Simulation summary

double perovskite LiSr2ReO6 (Fm-3m) | r²SCAN+SOC | electron effective mass 1.02 m_e
orthorhombic Al₄GeS₁₀Si (Pmn2₁, orthorhombic), (001) biaxial strain, ε = +1.6% | DFT (PBE) | a-axis lattice constant 7.294 Å | lattice constant b 10.13 Å | unit-cell parameter c 9.690 Å | mass density 2.455 g/cm³ | average distance from each atom to its closest neighbor 2.235 Å | smallest first-neighbour distance of aluminum 2.248 Å
orthorhombic ordered Ge₀.₅Si₀.₅O₂ (Fmmm, orthorhombic), at 16 GPa | DFT (PBE) | calculated smallest direct gap 4.748 eV
rhombohedral Ge₃O₁₂Pb₃W (R3, rhombohedral), (0001) biaxial strain, ε = -2% | DFT (PBEsol) | volume per atom 16.7 Å3/atom
orthorhombic Ba₃O₉SnTi₂ (Pmm2, orthorhombic) | DFT (PBE) | a-axis lattice constant 4.076 Å | lattice constant b 12.16 Å | unit-cell parameter c 4.200 Å | mass density 6.145 g/cm³ | average distance from each atom to its closest neighbor 2.134 Å | smallest first-neighbour distance of tin 2.038 Å
tetragonal GeSi₅ (I4̄m2, tetragonal), (110) biaxial strain, ε = -0.5% | DFT (PBE) | strain energy per atom 0.549 meV/atom | average of the two in-plane principal stresses (tension taken as positive) -0.813 GPa
CdCl2-type NiO₂, initial structure: C2/m | PET-MAD-S 1.6 (machine-learned potential) (remark: doubtful: it includes the strain energy of another functional's geometry) | energy relative to the I4/m phase -66.04 meV/atom
La2Ru6InSi3 (Pmm2), -1.5% uniaxial strain along [001] | DFT (PBEsol) (remark: doubtful) | strain energy per atom 1.418 meV/atom
WMoN2 (P3m1), -1.5% biaxial strain in the (10-10) plane | PET-OMAD-S (machine-learned potential) | strain energy per atom 5.747 meV/atom | average of the two in-plane principal stresses (tension taken as positive) -5.088 GPa
rhombohedral Bi₃SbTe₆ (R3m, rhombohedral) | PBE+D3(BJ) | volume per atom 33.1 Å3/atom
tetragonal LaN₄TaZn₂ (I4̄m2, tetragonal) | DFT (PBEsol) | mass density 8.138 g/cm³ | average distance from each atom to its closest neighbor 2.155 Å | a-axis lattice constant 4.338 Å | unit-cell parameter c 10.99 Å | mean radius of the first coordination shell around the zinc site 2.329 Å
orthorhombic Co₂NiRu₃ (Cmmm, orthorhombic) | DFT (PBEsol) | DOS within ~0.2 eV of E_F 1.245 states/eV per atom | spin polarisation of the electronic states near the Fermi level 3.01 % | largest on-site spin moment 0.825 μ_B